Simulation summary

Calculations on a Si dangling-bond site (neighbours: two C, one O) near the SiO₂-on-3C-SiC(001) interface (0.7 Å into the 3C-SiC from interface 1) with HISS (remark: one site in one model; the same calculation in HSE06 failed its lab check) yield a transition level above valence band of 3C-SiC (+1/0) of 1.70 eV.